Calculated properties

r2SCAN run on HfTiN2 (space group P63/mmc) finished: magnetization M = 0.0 Bohr magnetons per atom
r2SCAN run on L12 Al3Ti finished: magnetization M = 0.0 Bohr magnetons per atom
r2SCAN run on Zn5Ba (space group P6/mmm, no. 191) finished: magnetization M = 0.0 Bohr magnetons per atom
r2SCAN+rVV10 run on Re4TlRb2CsTe10 (space group R3, no. 146) finished: magnetization M = 0.0 Bohr magnetons per atom
r2SCAN run on Li3Nd2BiTe2O12 (space group I41/acd) (remark: 4f moments left out) finished: magnetization M = 0.0 Bohr magnetons per atom
r2SCAN run on SnSc3N (space group Pm-3m, no. 221) finished: magnetization M = 0.0 Bohr magnetons per atom
r2SCANh run on anatase (TiO2) finished: magnetization M = 0.0 Bohr magnetons per atom
r2SCAN run on Sn2TlBr5 (space group I4/mcm, no. 140) finished: magnetization M = 0.0 Bohr magnetons per atom
HSE06 run on Ge7Se (space group Cmcm, no. 63) finished: magnetization M = 0.0 Bohr magnetons per atom
r2SCAN run on Tl2MgNiAl14F48 (space group R3m) (remark: the magnetic order is undecided) finished: magnetization M = 0.0 Bohr magnetons per atom
r2SCAN run on FeCaN (space group P4/mmm, no. 123) finished: magnetization M = 0.0 Bohr magnetons per atom
r2SCAN run on MgHg3As16 (space group P21) finished: magnetization M = 0.0 Bohr magnetons per atom
r2SCAN run on Zr8ON7 (space group Fm-3m) finished: magnetization M = 0.0 Bohr magnetons per atom
r2SCAN run on AlZnCdCuTe4 (space group Pc, no. 7) finished: magnetization M = 0.0 Bohr magnetons per atom
r2SCAN run on Lu2ZnO4 (space group Fd-3m) finished: magnetization M = 0.0 Bohr magnetons per atom
r2SCAN+rVV10 run on MnW3 (space group Fm-3m, no. 225) finished: magnetization M = 0.4 Bohr magnetons per atom
r2SCAN run on CsCl-type RhSc finished: magnetization M = 0.0 Bohr magnetons per atom
PBEsol run on MoB2 (space group R-3m, no. 166) finished: magnetization M = 0.0 Bohr magnetons per atom
r2SCAN+D3 run on Be2N (space group R-3m, no. 166) finished: magnetization M = 0.0 Bohr magnetons per atom
r2SCAN+U run on TiCuGdLaO6 (space group P21, no. 4) (remark: the magnetic order is undecided) finished: magnetization M = 0.0 Bohr magnetons per atom
r2SCAN+rVV10 run on W5Si3Te3Se7S6 (space group Pm, no. 6) finished: magnetization M = 0.0 Bohr magnetons per atom
r2SCAN run on Bi5AgS8 (space group C2/m, no. 12) finished: magnetization M = 0.0 Bohr magnetons per atom
r2SCAN run on In2Cd2Pd5 (space group I4/mmm, no. 139) finished: magnetization M = 0.0 Bohr magnetons per atom
r2SCAN+rVV10 run on BaAu2Bi2 (space group I4/mmm) finished: magnetization M = 0.0 Bohr magnetons per atom
r2SCAN run on NiCoTiScAs2 (space group R3m, no. 160) finished: magnetization M = 0.0 Bohr magnetons per atom
r2SCAN+U run on NbMoO4 (space group P21212) finished: magnetization M = 0.0 Bohr magnetons per atom
r2SCAN run on ordered ZnAs0.5P0.5 (space group Pca21, no. 29) finished: magnetization M = 0.0 Bohr magnetons per atom
PBEsol run on ReCa2C2 (space group Pnma, no. 62) finished: magnetization M = 0.0 Bohr magnetons per atom
r2SCAN run on Ti4Sc2BeLiN7 (space group R3m, no. 160) finished: magnetization M = 0.0 Bohr magnetons per atom
r2SCAN run on AlAcLi2S4 (space group P3121, no. 152) finished: magnetization M = 0.0 Bohr magnetons per atom
r2SCAN+U run on AlMnCaF7 (space group P2/m, no. 10) finished: magnetization M = 0.0 Bohr magnetons per atom
r2SCAN+U run on MgTiO2 (space group C2/m) finished: magnetization M = 0.0 Bohr magnetons per atom